Computed values

At the optB88-vdW//r2SCAN+rVV10 level, butanethiol adsorbed on clean CoSi2(111) whose top three atomic planes are Si, Co and Si, in that order (lateral cell area: 1.10 nm²) (remark: not checked against measurements) shows a molecular E_ads, negative for exothermic adsorption of -1.11 eV.
At the r2SCAN+rVV10 level, (cyclopentadienyl)tris(dimethylamido)hafnium adsorbed on a full inhibitor layer of butylphosphonic acid (bound by BuPO3H2 + OH* → PC4H10O3* + H2O; 3.4 per nm²) on amorphous SiO2 with 4.1 OH per nm² (1.45 nm² cell) (remark: not checked against measurements; one patch of a glass that a learned potential made; the slab has a lower form) shows a molecular E_ads, negative for exothermic adsorption of -0.81 eV.
According to rev-vdW-DF2//r2SCAN+rVV10, tetrakis(dimethylamido)hafnium adsorbed on a full inhibitor layer of butyltrihydroxysilane (bound by Si(nBu)(OH)3 + NH2* → SiC4H11O3* + NH3; 3.4 per nm²) on amorphous Si3N4 surface with 4.3 NH2 nm⁻² and 4.3 NH nm⁻² (lateral cell area: 1.16 nm²) (remark: not checked against measurements; one patch of a glass that a learned potential made; the slab has a lower form) has a molecular E_ads, negative for exothermic adsorption of -0.67 eV.
At the HSE06-D3(BJ)//r2SCAN+rVV10 level, BCl3 adsorbed on amorphous Al2O3 with 7.2 OH/nm² (lateral cell area: 1.11 nm²) (remark: not checked against measurements; includes a surface proton's move; one patch of a glass that a learned potential made; the slab has a lower form) shows a molecular E_ads, negative for exothermic adsorption of -1.97 eV.